Calculated properties

Formula & System & Theory & Remark & Result \\
\hline
fluorinated wurtzite ZnO(10-10), with 11.9 F per nm² & band of the antisymmetric Zn-O stretch of O bonded to four Zn (mixed with the skeletal bend at Zn bonded to two F and two O; skeletal bend at Zn bonded to F and three O; 8 modes per cell), 1.3 nm² cell & r2SCAN+rVV10 & such values missed their lab check in r2SCAN+rVV10 & intensity-weighted average harmonic wavenumber 519 cm⁻¹ \\
gas-phase reaction In(nPr)Cl2 → InHCl2 + propene & - & r2SCAN-D4//PBE0-D3(BJ) & not checked against measurements & heat of reaction at 298 K (ΔH, negative if exothermic) 110.1 kJ mol⁻¹ \\